First-principles data

formula & symmetry & system & theory & remark & result \\
\hline
the gas-phase dissociative ionization e⁻ + Ru(allyl)(CO)2 → Ru(CO)2 + allyl⁺ + 2 e⁻ & - & - & ωB97M-V//ωB97X-D3(BJ) & not checked against measurements & thermochemical threshold at 0 K 11.23 eV \\
clean W(110) surface & - & reaction HfCp(NMe2)3 → C11H22HfN3* + H* (by C-H scission; HfCp(NMe2)3 = (cyclopentadienyl)tris(dimethylamido)hafnium) at a full inhibitor layer of CF3COOH (bound by CF3COOH → C2OF3* + O* + ½ H2; 3.4 per nm²), less one molecule per cell,, 1.48 nm² cell, gas at 10 Pa & transition-state theory on rev-vdW-DF2//r2SCAN+rVV10 & not checked against measurements; a product has no bond to the surface, and might desorb; with estimated vibrations & log10(k$_{rev}$/s⁻¹) at 250 °C 8.4 \\
Ti-doped t-HfO$_2$ (P42/nmc, 12.5% Ti on cation sites) & - & clamped to the polar phase's (111) plane at 0% biaxial strain, in its own lowest orientation, one quasi-random Hf28Ti4O64 cell & r2SCAN+rVV10 & this method missed its lab check; the tetragonal cell is distorted, and is tetragonal only on average & orientationally averaged static dielectric constant, clamped cell 31.0; out-of-plane static dielectric constant (constant strain, fourfold axis ~55° from the surface normal) 30.6; lowest principal low-frequency permittivity at constant strain, electronic plus ionic 18.6; second-largest principal static permittivity at constant strain 35.9; highest principal static relative permittivity at constant strain 38.4 \\
α-cristobalite SiO2(101) with 4.9 single silanols per nm² & - & reaction O-MoCl4* + HCOOH → O-MoCl3(O2CH)* + HCl (co-reactant's ligand exchange; following O-H* + MoCl5 → O-MoCl4* + HCl; the grafted Mo is bonded to one O of the surface), 1.63 nm² cell & r2SCAN+rVV10 & - & ZPE contribution to the surface reaction barrier E$_a$, referenced to the adsorbed reactant -0.14 eV; change in the transition-state energy on including ZPE, versus separated reactants -0.07 eV; zero-point energy correction to the adsorption energy before reaction 0.06 eV; zero-point energy correction to the reaction energy from the separated reactants to the separated products -0.10 eV \\
WC & P-6m2 & free-standing 2.98 nm thick (0001) film, 21 atomic layers, both faces W-terminated, 300 K, current along [11-20], by projection on atomic spheres & r2SCAN & - & fraction of the ballistic conductance carried by surface states (more than 75% of their weight within 5 Å of the surface) 35 % \\
the reaction Si(CH3)2(OC(CF3)(CHC(CF3)(O)))* → Si(CH3)(OC(CF3)(CHC(CF3)(O)))* + CH3* on Ir(111) & - & - & optB88-vdW//rev-vdW-DF2 & the same calculation in rev-vdW-DF2 missed its lab check & forward activation barrier from the adsorbed reactant 0.49 eV \\
adsorbed CH$_3$CHCHC on Si-terminated tetragonal WSi$_2$(112) & - & - & RPBE//rev-vdW-DF2 & the same calculation in rev-vdW-DF2 missed its lab check & formation energy relative to CH$_4$(g) and H$_2$(g) 4.28 eV \\
a-TiO$_2$ (4.1 OH/nm²) & - & reaction [C2H5O]* + MoCl5 → Cl* + [C2H5O]MoCl4 at a full inhibitor layer of ethanol (bound by EtOH + OH* → C2H5O* + H2O; 4.1 per nm²), less one molecule per cell,, 1.46 nm² cell, gas at 10 Pa & transition-state theory on HSE06-D3(BJ)//r2SCAN+rVV10 & not checked against measurements; from a constrained structure, not a true saddle; one patch of a glass that a learned potential made; the products lie above the transition state; with estimated vibrations & Arrhenius activation energy for reaction from the adsorbed state (400 °C) 0.55 eV; log10 of the rate constant from the adsorbed state in s⁻¹ at 400 °C 9.1; decadic logarithm of the reaction probability per incident molecule at 400 °C 0.0 \\
second transition state for cleavage of the Ga–P bond in the GaP cluster model Ga(OH)$_2$(H$_2$O)-PH$_2$ by HF$_2$⁻ in water & - & 3 further explicit waters, etchant at 1 mol/L, a path on which the metal first binds the new group; at this point: H transfer & B3LYP-D4/C-PCM & - & d(Ga–P) for the bond to the leaving group 2.364 Å; abs(ν$_{imag}$) 655 cm^-1 \\
MeNH2 adsorbed on TiN(111), with a full layer of NH in the places of the next N & - & coverage 1.08 per nm², intact & RPA@PBEsol//r2SCAN+rVV10 & not checked against measurements; an idealized termination & E$_{ads}$ (negative for stable adsorption) -0.24 eV \\
niobium arsenide & I4$_1$md & free-standing 0.59 nm thick (001) film, 4 atomic layers, unlike faces with the top one Nb-terminated, with 8.3 O atoms/nm² adsorbed in an ordered layer on the top face, 300 K, current along the more conductive in-plane <100> axis & r2SCAN & not checked against measurements & G$_{ball}$/W 3.59 G₀/nm; ballistic conductance per unit cross-sectional area 0.472 ×10¹⁵ S/m²; ballistic conductance per unit area normalised by its bulk value 9.36; electrical conductivity normalized to the bulk value for the same constant relaxation time 9.03 \\
IGZO & P2/m & $\mathrm{Ir_{Ga}}$, Ga and Zn ordered in rows, charge +3, spin 1/2, about Cs symmetry, nucleus: Ga with 4 O at 1.85 to 1.94 Å, 3.24 Å from the atom with the most spin & PBEsol on HSE06 geometries & - & e²qQ/h for ⁶⁹Ga 15.9 MHz; Voronoi atomic spin population ρ 0.000 electrons \\
titanium–tellurium neutral-atom pair in isolation & - & lowest electronic state found, relative to the separate atoms & scalar-relativistic LDA & not checked against measurements & two-body interaction energy at 0.25 Å separation 11565.2 eV; two-body interaction energy at 0.3 Å separation 7446.4 eV; two-body interaction energy at 0.35 Å separation 5021.3 eV; two-body interaction energy at 0.4 Å separation 3521.7 eV; two-body interaction energy at 0.45 Å separation 2557.4 eV; two-body interaction energy at 0.5 Å separation 1899.1 eV \\
otherwise H-terminated Si(001)-2×1 & - & band of the antisymmetric Ge-H stretch of GeH3 bonded to Ge (mixed with the antisymmetric Ge-H stretch of GeH3 bonded to Si; 2 modes per cell) at the reacting site after the step Ge2H6(g) → GeH3* + GeH3* (at neighbouring atoms of two dimers in one row (bare Si and bare Ge)), 2.4 nm² cell & r2SCAN+rVV10 & the product may have lower forms & ω$_{harm}$ (intensity-weighted mean) 2140 cm^-1; anharmonicity-corrected wavenumber (Morse model) 2063 cm^-1; harmonic wavenumber ν̃ of the deuterated analogue (D instead of H) 1526 cm^-1 \\
oxygen vacancy with added hydrogen and fluorine near the interface between amorphous SiO$_2$ and amorphous InGaZnO$_4$ (model 2) & - & 6.6 Å into the amorphous InGaZnO4 from interface 1 & HISS & one site in one model; not checked against measurements & binding energy (positive if bound) relative to a free H atom and a free F atom (charge 0 before and after) 7.72 eV; binding energy (positive if bound) relative to a free H atom and a free F atom (Fermi level at the CBM of amorphous InGaZnO4) 7.72 eV \\
gaseous GaMe(PH3) & - & name: methyl(phosphine)gallium & binary-encounter-Bethe (BEB) theory on Hartree-Fock orbitals with an ωB97M-V threshold & not checked against measurements & total ionisation cross section σ$_{ion}$ for 50 eV electrons 11.5 Å²; total ionisation cross section σ$_{ion}$ for 70 eV electrons 11.7 Å²; total ionisation cross section σ$_{ion}$ for 100 eV electrons 11.0 Å²; total ionisation cross section σ$_{ion}$ for 200 eV electrons 8.41 Å²; total ionisation cross section σ$_{ion}$ for 500 eV electrons 4.94 Å²; total ionisation cross section σ$_{ion}$ for 1000 eV electrons 3.04 Å² \\
copper & Fm$\bar{3}$m & Re on Cu's site at the coherent twin boundary on (111) & r2SCAN & not checked against measurements & E$_{seg}$ at the site nearest the fault plane, negative for binding 0.070 eV; E$_{seg}$ at the most stable site near the fault, negative for binding -0.017 eV \\
aqueous conversion of [In(NH3)3(H2O)3]³⁺ (octahedral, singlet) to [In(NH3)3(H2O)4]³⁺ (pentagonal bipyramidal, singlet) & - & balanced by liquid water & LC-ωPBE-D3(BJ)/SMD//B3LYP-D4 with no outer waters & not checked against measurements & ΔG° at 25 °C 27.9 kJ/mol \\
aqueous cleavage of the Hf-N bond of Hf(NH2)3-NHHf(NH2)3 (a cluster model of a nitrogen-rich nitride of Hf) by HF with H3O⁺ & - & 3 further explicit waters, etchant at 1 mol/L, its parts already together, a path on which the metal first binds the new group & PBE0-D3(BJ)/SMD//B3LYP-D4 & this method missed its lab check; includes the metal's uptake of water; the metal may hold too few waters; forms with a further bridge, which can be much lower, were left out & Gibbs energy change ΔG for forming the prereaction complex from the separated reactants at 25 °C -565.3 kJ/mol; free energy of the Hf–F bond-forming transition state TS1 relative to the isolated reactants at 25 °C -540.5 kJ/mol; free energy at 25 °C of the intermediate with the bond unbroken and a new non-aqua ligand on the metal centre, relative to the isolated reactants -619.0 kJ/mol; Gibbs free energy of TS2 (Hf–N bond cleavage) relative to the separated reactants at 25 °C -577.7 kJ/mol; product-complex free energy at 25 °C, referenced to the free reactants -612.3 kJ/mol \\
[La(NH$_3$)(H$_2$O)$_7$]³⁺ in aqueous solution & - & square antiprismatic, singlet & ωB97M-V/SMD//B3LYP-D4 with 12 explicit outer waters & - & net IAO charge on the outer-sphere waters 0.65 e \\
clean Mo(110) surface & - & reaction [C5H7O2]* + Mo(C6H6)2 → [C5H7O2]Mo(C6H6)* + C6H6 at a full inhibitor layer of acetylacetone (enol) (bound by Hacac → C5H7O2* + ½ H2; 3.3 per nm²), less one molecule per cell,, 1.54 nm² cell, gas at 10 Pa & transition-state theory on r2SCAN+rVV10 & not checked against measurements; from a constrained structure, not a true saddle; the constraint may raise the top; with estimated vibrations & log10 of the frequency factor for reaction of the adsorbed molecule in s⁻¹ at 250 °C 11.8; log10 of the rate constant from the adsorbed state in s⁻¹ at 250 °C -11.6 \\
(122) twin grain boundary in monoclinic HfO$_2$ & - & - & r2SCAN & - & minimum Hf-Hf distance 3.27 Å; Hf-O distance of closest approach 1.94 Å; minimum O-O distance 2.46 Å \\
Mo-terminated A15 Mo3Al(001) / 7 atomic planes of Ta-terminated rock-salt TaN(111) / Mo-terminated A15 Mo3Al(001) junction & - & listed from the bottom up, matched at 5:15:5 surface cells, strained by up to 2.1%, each crystal's close-packed rows turned from the last one's by 13° then 13° & r2SCAN + Landauer transport & this method missed its lab check on sharp joins of pure metals; an idealized interface; a lower structure may exist & areal resistance 4.07 fΩ m²; average probability of electron reflection 70.1 %; G/A (Landauer) 0.1723 ×10¹⁵ S/m² \\
aqueous species Al(C$_6$H$_5$O$_2$)(H$_2$O)$_4$²⁺ & - & octahedral, singlet, ligand bound by 1 phenolic O and 1 phenolic OH, protonated at coordinated phenolic O; ligand, in any protonation state: catecholate & ωB97M-V/SMD//B3LYP-D4 with no outer waters & - & Wiberg bond order from Al to the ligand's phenolic O 0.50; Wiberg bond order from Al to the ligand's phenolic OH 0.33; lowest Al–OH2 Wiberg bond index 0.36; WBI_max(Al–OH₂) 0.37 \\